Calculated properties

Formula, Symmetry, Case, Theory, Result
Al2Fe15Nd2, "R-3m, no. 166", -, DFT-PBE, lattice parameter a 8.442 angstrom; c 12.63 angstrom
CrCu2O4, "C2/c, no. 15", -, vdW-DF-cx, calculated energy gap 0.00 eV
BIn3P4, "P-43m, no. 215", P = 1 GPa, DFT-PBEsol, lattice parameter a 5.511 angstrom; crystallographic density Dx 4.753 g/cc; avg. NN distance rNN 2.220 angstrom; smallest first-neighbour distance of phosphorus 2.038 angstrom; maximum first-shell bond length around phosphorus 2.038 angstrom; volumetric strain -1.172 %
CoNiPt2, "R3m, no. 160", -, AM05, net magnetization 0.78 μB per atom